{"compound": "hexagonal FeTaSe4", "space_group": "No. 187", "system": "spins ferromagnetic", "method": "r2SCAN+rVV10", "remark": "doubtful", "formation energy [eV per atom]": -0.55}
{"compound": "rhombohedral Ta2MoCo9", "space_group": "No. 166", "method": "PBE", "remark": "doubtful: it includes the strain energy of another functional's geometry", "formation energy [eV per atom]": -0.12}
{"compound": "BaLa2ZrO6", "space_group": "P21/c", "method": "r2SCAN", "remark": "doubtful: it includes the strain energy of another functional's geometry", "formation energy [eV per atom]": -3.47}
{"compound": "orthorhombic ordered InSbSe0.5S0.5Te2", "space_group": "No. 44", "method": "PBEsol", "formation energy [eV per atom]": -0.13}